{"formula": "GeBi2Te4", "sg": "R-3m", "case": "+2% biaxial strain in the (0001) plane", "xc": "rev-vdW-DF2", "lattice constant a [Å]": 4.446, "lattice constant c [Å]": 40.58, "density [g/cm³]": 7.179, "mean distance to the nearest neighbour [Å]": 3.071, "shortest distance from Bi to its first shell of neighbours [Å]": 3.093, "longest distance from Bi to its first shell of neighbours [Å]": 3.287, "experimental value": "unstrained GeBi2Te4 (trigonal, R-3m): a = 4.318, c = 41.259 Å (XRD), density 7.512 g/cm³ (X-ray density)"}